Computed values

90° Shockley partial dislocation with an K interstitial in silicon (space group No. 227) (Burgers vector 1/6⟨112⟩, line along ⟨110⟩, glide plane (111), core structure: glide set, with the double-period reconstruction, one defect per 15.4 Å of line) was studied in r²SCAN (remark: this method missed its lab check), where its binding energy to the dislocation (positive if they attract, Fermi level 0.07 eV above the valence band) equals 2.87 eV and its binding energy to the dislocation (positive if they attract, Fermi level 0.59 eV above the valence band) equals 2.82 eV. Within HSE06 on r2SCAN geometries, Cr on Ga's site at the threading mixed (a+c) dislocation in GaN (space group P63mc) (Burgers vector 1/3⟨11-23⟩, line along [0001], glide plane (1-100), lowest core structure found, one defect per 10.4 Å of line) (remark: the same calculation in r2SCAN missed its lab check in Si; may not be converged with the cell's size) is found to have a binding energy to the dislocation (positive if they attract, Fermi level at mid-gap, charge 0 at the core and +1 in the bulk) of 1.03 eV and a binding energy to the dislocation (positive if they attract, charge 0) of 1.43 eV. Within r²SCAN, Si-site Ti at the Si-core Frank partial dislocation of vacancy character in silicon carbide (space group No. 186) (4H polytype, Burgers vector 1/4[0001], line along ⟨11-20⟩, fault plane (0001), lowest core structure found, one defect per 12.3 Å of line) (remark: this method missed its lab check in Si; the clean core has a lower form, which was corrected for) is found to have a binding energy to the dislocation (positive if they attract, Fermi level 0.57 eV above the valence band) of 1.21 eV and a binding energy to the dislocation (positive if they attract, Fermi level 1.74 eV above the valence band) of 1.12 eV. Within RPBE on PBEsol geometries, Re on Rh's site at the 1/2⟨110⟩ 60° dislocation in Rh (space group Fm-3m) (Burgers vector 1/2⟨110⟩, line along ⟨110⟩, glide plane (111), one defect per 8.0 Å of line) (remark: the same calculation in r2SCAN missed its lab check in other metals) is found to have a binding energy to the dislocation (positive if they attract) of 0.12 eV. Zn on Ga's site at the As core of the 90° Shockley partial in GaAs (space group F-43m) (Burgers vector 1/6⟨112⟩, line along ⟨110⟩, glide plane (111), core structure: glide set, with the double-period reconstruction, one defect per 16.0 Å of line) was studied in r²SCAN (remark: this method missed its lab check in Si; includes the potential of a charged line, which depends on the cell), where its binding energy to the dislocation (positive if they attract, charge -1) equals 0.54 eV. Substitutional W on the Ru site at a prismatic ⟨a⟩ edge dislocation in ruthenium (space group No. 194) (Burgers vector 1/3⟨11-20⟩, line along [0001], glide plane (1-100), one defect per 8.5 Å of line) was studied in PBEsol (remark: the same calculation in r2SCAN missed its lab check in other metals), where its binding energy to the dislocation (positive if they attract) equals 0.45 eV. Within PBEsol, Au on Mo's site at the 1/2⟨111⟩ 71° mixed dislocation in Mo (space group Im-3m) (Burgers vector 1/2⟨111⟩, line along ⟨111⟩, glide plane (110), one defect per 8.1 Å of line) (remark: the same calculation in r2SCAN missed its lab check in other metals) is found to have a binding energy to the dislocation (positive if they attract) of 1.01 eV. Within HSE06 on r2SCAN geometries, Ni dopant on the Ge lattice site at the Shockley partial with 30° between its line and Burgers vector in germanium (space group No. 227) (Burgers vector 1/6⟨112⟩, line along ⟨110⟩, glide plane (111), core structure: glide set, with its core atoms paired along the line, one defect per 16.1 Å of line) (remark: the same calculation in r2SCAN missed its lab check in Si; an electronic state is unsure) is found to have a binding energy to the dislocation (positive if they attract, Fermi level 0.11 eV above the valence band) of 0.91 eV and a binding energy to the dislocation (positive if they attract, Fermi level 0.61 eV above the valence band) of 0.94 eV.